{"formula": "the reaction Al(hfac)(CH3)2* → Al(hfac)(CH3)* + CH3* on Al/Cu-terminated η2-CuAl(001) (axes b < c < a)", "case": "hfac: hexafluoroacetylacetonate", "xc": "rev-vdW-DF2", "remark": "this method puts whole depositions too far uphill", "ΔE_r (each adsorbed species calculated separately) [eV]": -0.59}
{"formula": "clean InP(110)", "case": "reaction In(CH3)3(g) → In(CH3)2* + CH3* (dissociative adsorption; In(CH3)2 goes to the P atom and CH3 to the In atom) at two bonded surface atoms (bare In and bare P), 1.47 nm² cell", "xc": "RPBE//r2SCAN+rVV10", "remark": "not checked against measurements; other bonds change too", "product energy relative to the isolated reactants [eV]": -0.38}
{"formula": "the reaction N2O* → NO* + N* on Ru(0001) precovered with 2.9 PF3 per nm²", "case": "1.02 nm² cell", "xc": "r2SCAN+rVV10//rev-vdW-DF2", "remark": "not checked against measurements", "ΔE_r (each adsorbed species calculated separately) [eV]": -2.18}
{"formula": "the reaction CHCHCHCHCHC* → CHCCHCHCHC* + H* on Pt(111)", "xc": "rev-vdW-DF2", "remark": "not checked against measurements", "ΔE_r (each adsorbed species calculated separately) [eV]": -0.12}
{"formula": "the reaction Al(CH3)I* → Al(CH3)* + I* on Cu(111)", "xc": "optB88-vdW//rev-vdW-DF2", "remark": "this method puts whole depositions too far uphill; a bond is so stretched that an adsorbate may be little more than its pieces", "ΔE_r (each adsorbed species calculated separately) [eV]": -0.02}
{"formula": "reaction Si2H6* → 2 SiH3* on Si-terminated IrSi(011) (axes b < a < c) precovered with 4.4 PF3 per nm²", "case": "slab cell with a surface area of 1.57 nm²", "xc": "optB88-vdW//rev-vdW-DF2", "remark": "not checked against measurements; an adsorbed state may be short-lived", "ΔE_r (each adsorbed species calculated separately) [eV]": -0.52}
{"formula": "GaN(0001) with every outermost Ga singly capped (NH₂:NH₃ = 3:1)", "case": "etch step *Ga + *NH2 + HCl(g) → *Ga-Cl + NH3(g) (HCl turning NH2 into NH3), 1.05 nm² slab cell", "xc": "r2SCAN+rVV10", "remark": "not checked against measurements; the polar slab has an unscreened field", "overall reaction energy at the most favorable site found, separated reactants to separated products [eV]": -1.33, "reaction energy from the separated reactants to the adsorbed products, before desorption [eV]": -0.80}
{"formula": "reaction Cu(hfac)(vtms)* → Cu(hfac)* + vtms* on Al/Cu-terminated θ-CuAl2(101)", "case": "hfac: hexafluoroacetylacetonate, vtms: vinyltrimethylsilane, SiC5H12", "xc": "RPBE//rev-vdW-DF2", "remark": "this method puts whole depositions too far uphill", "ΔE_r (each adsorbed species calculated separately) [eV]": -0.45}
{"formula": "HCN* → CN* + H* on Si-terminated Mo₃Si(110) with 17.7 Si/nm² preadsorbed", "case": "slab cell with a surface area of 1.35 nm²", "xc": "r2SCAN+rVV10//rev-vdW-DF2", "remark": "not checked against measurements; the surface itself rearranges; the layer rearranges into a lower form than its reference; the search may have missed a lower arrangement of the layer", "ΔE_r (each adsorbed species calculated separately) [eV]": 0.66}
{"formula": "diamond(001) (2×1), H-covered apart from the site", "case": "reaction NH2* → NH* + H* (decomposition of an adsorbed fragment; the group's H moves to a surface C atom that is bonded to its site) at the two atoms of one dimer (C-NH2 and bare C), in-plane supercell area 1.01 nm²", "xc": "RPBE//r2SCAN+rVV10", "remark": "not checked against measurements", "reaction energy [eV]": -0.31}
{"formula": "the reaction Al(Me-amd)(C2H5)* → Al(C2H5)* + Me-amd* on Al-terminated Ni2Al3(10-11)", "case": "Me-amd: N,N'-dimethylacetamidinate", "xc": "optB88-vdW//rev-vdW-DF2", "remark": "this method puts whole depositions too far uphill", "ΔE_r (each adsorbed species calculated separately) [eV]": 0.06}
{"formula": "elementary step CO₂* → CO* + O* on NiSi(111) (Ni/Si termination) precovered with 8.6 CO nm⁻²", "case": "slab cell with a surface area of 1.16 nm²", "xc": "RPBE//rev-vdW-DF2", "remark": "not checked against measurements; the layer rearranges into a higher form than its reference, and a lower one may exist; the surface itself rearranges", "ΔE_r (each adsorbed species calculated separately) [eV]": -0.31}
{"formula": "reaction Al(CH3)3* → Al(CH3)2* + CH3* on Al/Sc-terminated Al3Sc(111) precovered with 2.5 Me-amd per nm²", "case": "2.03 nm² cell, Me-amd: N,N'-dimethylacetamidinate", "xc": "rev-vdW-DF2", "remark": "this method puts whole depositions too far uphill; the layer rearranges into a higher form than its reference, and a lower one may exist", "ΔE_r (each adsorbed species calculated separately) [eV]": -0.25}
{"formula": "decomposition of AlH(CH₃)₂* to Al(CH₃)₂* + H* over Al/Ni-terminated NiAl(110) in the presence of preadsorbed atomic chlorine (7.5 atoms/nm²)", "case": "slab cell with a surface area of 0.94 nm²", "xc": "optB88-vdW//rev-vdW-DF2", "remark": "this method puts whole depositions too far uphill; the layer rearranges into a higher form than its reference, and a lower one may exist", "ΔE_r (each adsorbed species calculated separately) [eV]": -0.21}
{"formula": "Si(100)-(2×1), with one F on each dimer atom", "case": "etch step (*O)(*Si)(*SiF)SiF + F(g) → (*O)(*Si)SiF2 + *SiF• (F• breaking the Si-Si dimer bond; O inserted in one of its back bonds), 1.18 nm² cell", "xc": "r2SCAN+rVV10", "remark": "not checked against measurements", "ΔE_rxn (separated reactants → product) [eV]": -4.40}
{"formula": "SiF₃CH₃(a) → CH₃(a) + SiF₃(a), CoSi₂(110), Co/Si termination", "xc": "rev-vdW-DF2", "remark": "not checked against measurements", "ΔE_r (each adsorbed species calculated separately) [eV]": -0.29}
{"formula": "Ti(CH₃)Cl* → Ti(CH₃)* + Cl* on the Si/Ti-terminated C54-TiSi₂(131) surface (lattice parameters a < b < c)", "xc": "r2SCAN+rVV10//rev-vdW-DF2", "remark": "this method puts whole depositions too far uphill", "ΔE_r (each adsorbed species calculated separately) [eV]": 1.05}
{"formula": "hydroxylated α-phase Al₂O₃(0001) at 15.3 bridging OH per nm²", "case": "reaction O-H* + O-Al(iBu)2* → (O)2Al(iBu)* + isobutane (later ligand exchange; following O-H* + Al(iBu)3 → O-Al(iBu)2* + isobutane; the grafted Al is bonded to one O and one OH of the surface), A_cell = 1.37 nm²", "xc": "r2SCAN+rVV10", "remark": "not checked against measurements", "ΔE_rxn (to separated products) [eV]": 0.37, "E_rxn to the separated products, at the best site found [eV]": -1.51, "energy of reaction to the adsorbed products, without desorption [eV]": -0.03, "desorption energy of the gas-phase product [eV]": 0.41}
{"formula": "dissociation of adsorbed CCHCHCHCHC into adsorbed CCHCHCHCC and H on N-precovered Ir(111) (3.9 N atoms per nm²)", "case": "slab cell with a surface area of 1.03 nm²", "xc": "r2SCAN+rVV10//rev-vdW-DF2", "remark": "not checked against measurements; the layer rearranges into a higher form than its reference, and a lower one may exist", "ΔE_r (each adsorbed species calculated separately) [eV]": 0.56}
{"formula": "hydroxylated monoclinic HfO₂(1̄11), with 2.3 terminal OH and 2.3 bridging OH per nm²", "case": "reaction O-H* + ZrI4 → O-ZrI3* + HI (first ligand exchange), A_cell = 1.31 nm²", "xc": "RPBE//r2SCAN+rVV10", "remark": "not checked against measurements; other bonds change too", "reaction energy with reactants and products at infinite separation [eV]": 0.19, "reaction energy from isolated reactants to adsorbed products (before desorption) [eV]": 0.23, "desorption energy of the gas-phase product [eV]": -0.04}
{"formula": "CH₃CH₂I(ads) → C₂H₅(ads) + I(ads) on acetylacetonate-covered Rh(111) (1.9 ligands/nm²)", "case": "1.57 nm² cell, acac: acetylacetonate", "xc": "rev-vdW-DF2", "remark": "not checked against measurements", "ΔE_r (each adsorbed species calculated separately) [eV]": -1.44}
{"formula": "InF₃(011̄2)", "case": "ligand transfer F* + AlCl(CH3)2 → Cl* + AlF(CH3)2, which hands Cl to a top In atom (originally bonded to 6 F; already with 1 Cl in place of as many F), 1.17 nm² slab cell", "xc": "rev-vdW-DF2//r2SCAN+rVV10", "remark": "not checked against measurements; other bonds change too", "ΔE (separated reactants → separated products) [eV]": -0.28, "reaction energy from the separated reactants to the adsorbed products, before desorption [eV]": -2.26, "product desorption energy [eV]": 1.99}
{"formula": "alpha-AlF₃ (011̄2), 5-fold coordinated site", "case": "ligand transfer F* + GaCl3 → Cl* + GaFCl2, which hands Cl to a top Al atom (originally bonded to 5 F), 1.92 nm² slab cell", "xc": "rev-vdW-DF2//r2SCAN+rVV10", "remark": "not checked against measurements; the ligand ends on another atom", "E(separated products) − E(most strongly bound state found) [eV]": 2.26}
{"formula": "elementary step cyclo[C(CH₃)CH₂CH₂CH₂CH]* → cyclo[C(CH₃)CH₂CH₂CHCH]* + H* on D0₂₃-type ZrAl₃(110) with Al termination", "xc": "r2SCAN+rVV10//rev-vdW-DF2", "remark": "not checked against measurements", "ΔE_r (each adsorbed species calculated separately) [eV]": 0.01}